{"formula": "amorphous mixed oxide of indium, gallium and zinc in the atomic proportions 10:1:1", "case": "O atom (bonded to 3 In and 1 Zn; 2.92 Å from the defect) at an O vacancy holding one H (charge -1; as H on metal; the missing O was bonded to 3 In and 1 Zn; nearest metals In at 2.1 Å, In at 2.1 Å, Zn at 2.2 Å, In at 2.6 Å and Zn at 3.7 Å)", "xc": "HSE06 on r2SCAN geometries", "remark": "such values missed their lab check; a learned potential made the glass; it may ionize in a larger cell; metals trap two of the electrons, and in HSE06 such forms are almost never as stable as charge +1", "oxygen-17 quadrupolar coupling C_Q [MHz]": 2.78}
{"formula": "amorphous mixed oxide of indium, gallium and zinc in the atomic proportions 2:3:1", "case": "O atom (bonded to 4 In; to 3 In and 1 Ga without the defect; 2.98 Å from the defect) at an O vacancy with one H 6.0 Å away (charge -1; as H on metal; the missing O was bonded to 1 In and 2 Ga; the metals nearest to the vacant site are In at 2.0 Å, Zn at 2.3 Å, Ga at 2.5 Å, Ga at 3.0 Å and In at 3.1 Å)", "xc": "HSE06 on r2SCAN geometries", "remark": "such values missed their lab check; a learned potential made the glass; it may ionize in a larger cell; metals trap two of the electrons, and in HSE06 such forms are almost never as stable as charge +1", "oxygen-17 quadrupolar coupling C_Q [MHz]": 3.77}
{"formula": "non-crystalline In-Ga oxide of metal composition In:Ga = 1:5", "case": "O atom (bonded to 1 In and 2 Ga; 2.56 Å from the defect) at an O vacancy (charge 0; the missing O was bonded to 2 In and 2 Ga; nearest metals Ga at 1.0 Å, Ga at 2.2 Å, In at 2.2 Å, In at 2.8 Å and Ga at 3.2 Å)", "xc": "LAK on r2SCAN geometries", "remark": "such values missed their lab check; a learned potential made the glass", "oxygen-17 quadrupolar coupling C_Q [MHz]": 5.18}
{"formula": "non-crystalline Ga-Zn oxide of metal composition Ga:Zn = 5:1", "case": "O atom (bonded to 3 Ga; 2.81 Å from the defect) at interstitial H (charge -1; as H on metal; nearest metals Ga at 1.6 Å, Ga at 1.6 Å, Ga at 2.9 Å, Ga at 3.0 Å and Ga at 3.3 Å)", "xc": "r²SCAN", "remark": "such values missed their lab check; a learned potential made the glass; usually not the lowest form at this charge", "oxygen-17 quadrupolar coupling C_Q [MHz]": 6.03, "asymmetry parameter η of the electric field gradient tensor": 0.18}
{"formula": "amorphous mixed oxide of indium, gallium and zinc in the atomic proportions 1:4:1", "case": "O atom (bonded to 3 Ga; 2.71 Å from the defect) at interstitial H (charge -1; as H on metal; nearest metals Ga at 1.7 Å, Ga at 1.8 Å, Ga at 2.7 Å, Ga at 2.9 Å and Zn at 3.2 Å)", "xc": "LAK on r2SCAN geometries", "remark": "such values missed their lab check; a learned potential made the glass; usually not the lowest form at this charge", "oxygen-17 quadrupolar coupling C_Q [MHz]": 5.44}
{"formula": "non-crystalline Ga-Zn oxide of metal composition Ga:Zn = 1:5", "case": "O atom (neighbours Zn at 1.95 Å (which has 3 O), Zn at 1.97 Å (4 O), Zn at 2.05 Å (4 O), Zn at 2.10 Å (4 O); 2.95 Å from the defect) at an O vacancy holding one H (charge +1; as H on metal; the missing O was bonded to 2 Ga and 1 Zn; nearest metals Ga at 1.9 Å, Ga at 2.0 Å, Zn at 2.6 Å, Zn at 3.0 Å and Zn at 3.4 Å)", "xc": "LAK on r2SCAN geometries", "remark": "such values missed their lab check; a learned potential made the glass", "oxygen-17 quadrupolar coupling C_Q [MHz]": -2.84, "asymmetry parameter η of the electric field gradient tensor": 0.86}
{"formula": "amorphous mixed oxide of indium, gallium and zinc in the atomic proportions 3:1:1", "case": "O atom (bonded to 3 In and 1 Ga; to 3 In, 1 Ga and 1 Zn without the defect; 4.00 Å from the defect) at an O vacancy (charge 0; the missing O was bonded to 4 In; nearest metals In at 1.9 Å, In at 2.3 Å, In at 2.6 Å, In at 2.6 Å and In at 2.8 Å)", "xc": "HSE06 on r2SCAN geometries", "remark": "such values missed their lab check; a learned potential made the glass; it may ionize in a larger cell", "oxygen-17 quadrupolar coupling C_Q [MHz]": 2.05}
{"formula": "non-crystalline In-Zn oxide of metal composition In:Zn = 1:5", "case": "O atom (bonded to 1 In and 2 Zn; 2.89 Å from the defect) at interstitial H (charge -1; as H on metal; nearest metals Zn at 1.7 Å, Zn at 1.8 Å, Zn at 2.2 Å, Zn at 2.7 Å and Zn at 2.7 Å)", "xc": "LAK on r2SCAN geometries", "remark": "such values missed their lab check; a learned potential made the glass; usually not the lowest form at this charge", "oxygen-17 quadrupolar coupling C_Q [MHz]": 4.25}